First-principles data

Task: estimate the r2SCAN result for a Ga atom (neighbours O at 1.81, 1.84, 1.85 and 1.89 Å; nearest metal Ga at 2.92 Å; 4.47 Å from the defect) at an O vacancy (charge +1; the missing O was bonded to 1 Ga and 2 Zn; nearest metals Zn at 1.8 Å, Ga at 1.8 Å, Zn at 2.3 Å, Zn at 2.6 Å and Zn at 3.2 Å) in amorphous InGaZnO4 (remark: not checked against measurements; a learned potential made the glass; it may ionize in a larger cell; this method's Ga and In couplings were 30 to 70% too small in two measured radicals; the isotropic part lacks core polarization; this form is never the stable one in HSE06).
Answer: isotropic component of the ⁶⁹Ga hyperfine coupling tensor 100 MHz, principal hyperfine parameter A_ii(⁶⁹Ga), smallest by absolute value 96.0 MHz, principal ⁶⁹Ga HFCC (middle in magnitude) 97.0 MHz and principal value of A(⁶⁹Ga) with the largest magnitude 106 MHz